Computed values

amorphous HfO2 surface with OH at an areal density of 6.7 nm⁻², surface Hf atom (bonded to 6 O, and to Cl of the adsorbate; 1.4 Å below the adsorbate-free surface's top heavy atom) beside reacted MoOCl4 (split into Cl3MoO (on O) and Cl (on Hf)), adsorbed at an areal density of 0.84/nm² / PBEsol ΔSCF on r²SCAN+rVV10 geometries (remark: its lab check passed, but had no case like this; one small patch, and a learned potential made the glass; its calibration, in a metal, may not carry over; other products may be lower; less sure for a transition metal in a compound) / Hf 4f7/2 XPS peak position on a binding-energy scale zeroed at the adsorbate-free surface's vacuum level and calibrated with one measured line: 20.88 eV